Simulation summary

compound & symmetry & functional & plasma frequency [eV] & rms Fermi velocity [×10⁵ m/s] & resistivity times mean free path [×10⁻¹⁶ Ω m²] & lowest plasma frequency [eV] & highest plasma frequency [eV] & resistivity times mean free path along best axis [×10⁻¹⁶ Ω m²] \\
\hline
orthorhombic Sc$_{2}$CoP & Amm2 & r²SCAN & 2.31 & 2.76 & 27.3 & 1.64 & 3.16 & 15.6 \\
orthorhombic ScTiIn & Cmcm & r²SCAN & 1.79 & 2.31 & 39.8 & 1.43 & 2.24 & 29.5 \\